Compound  Space group  System  Method  Mean outward shift of the defect site's first shell of neighbours [Å]  Largest shift of a host atom [Å]
monoclinic Pt2Cu3  Pm  neutral antisite Cu on the Pt sublattice (Cu_Pt) (site 1 of 4), 30-atom simulation cell  r2SCAN  -0.032  0.050
orthorhombic MgPb4S5  Immm  neutral Pb vacancy (V_Pb) (site 2 of 2), 30-atom simulation cell  r2SCAN  0.114  0.354